{"formula": "α-cristobalite SiO2(101) surface with 4.9 single silanols/nm²", "case": "etch step (*CH2)(*O)2SiF + H2O(g) → (*CH2)(*O)SiF(OH) + *OH (H2O breaking the Si-O back bond; CH2 in place of one of the site's O neighbours), 1.63 nm² cell", "xc": "RPBE//r2SCAN+rVV10", "remark": "not checked against measurements", "energy of adsorption before reaction (negative = favourable) [eV]": -0.34, "reaction energy ΔE_r (product relative to isolated reactants) [eV]": 0.34, "product energy relative to the separated reactants at the best site found [eV]": 0.26}
{"formula": "otherwise H-covered Si(001) with a (2×1) reconstruction", "case": "reaction Si3H8(g) → SiH(SiH3)2* + H* (dissociative adsorption) at the two atoms of one dimer (bare Si and bare Si), 2.36 nm² cell", "xc": "HSE06-D3(BJ)//r2SCAN+rVV10", "remark": "not checked against measurements", "ΔE_ads before reaction (negative if bound) [eV]": -0.89, "ΔE_rxn from the separated reactants to the product [eV]": -2.91}